Calculated properties

Crystal	Case	Theory	Remark	Minimum pseudocubic lattice parameter [Å]	bpc (apc ≤ bpc ≤ cpc) [Å]	Largest of the three pseudocubic cell lengths [Å]
vacancy-compensated Sr-doped Pca2₁ Hf₀.₅Zr₀.₅O₂, Sr on 3.12% of cation sites and vacancies on 1.56% of O sites	clamped to the polar phase's (001) plane at -2% biaxial strain, in its own lowest orientation, one quasi-random Zr16Hf15SrO63 cell	r2SCAN+rVV10	not checked against measurements	4.945	5.156	5.282